First-principles data

Ga2ScCl5 in C2/c / r2SCAN+rVV10 shifted to the HSE06 gap / RI at 589 nm (close to the ab-plane normal): 2.13 / index of refraction at 6° to the a-axis for a wavelength of 589 nm: 2.21 / index of refraction for b-polarized light (589 nm): 2.24
RuBiTe in P2_1/c / r2SCAN shifted to the HSE06 gap with spin–orbit coupling / refractive index at 589 nm at 50° to the c axis: 4.42 / index of refraction for b-polarized light (589 nm): 5.03 / index of refraction at 26° to the a-axis for a wavelength of 589 nm: 5.72
PbZrCl6 in C2/m / r2SCAN+rVV10 shifted to the HSE06 gap / index of refraction for b-polarized light (589 nm): 1.96 / refractive index at 589 nm at 24° to the c axis: 2.07 / index of refraction at 39° to the a-axis for a wavelength of 589 nm: 2.14
C16H20CoN14S2 in P-1 / r2SCAN+rVV10 shifted to the HSE06 gap / n (λ = 589 nm, E at 37° to b): 1.62 / index of refraction at 56° to the a-axis for a wavelength of 589 nm: 1.65 / refractive index at 589 nm at 23° to the c axis: 1.83